{"compound": "ordered KLiSe0.5S0.5", "space_group": "P4mm", "method": "DFT (r2SCAN)", "effective mass of conduction electrons within the a–b plane [m_0]": 0.37, "electron effective mass m_e* along the c direction [m_0]": 0.30}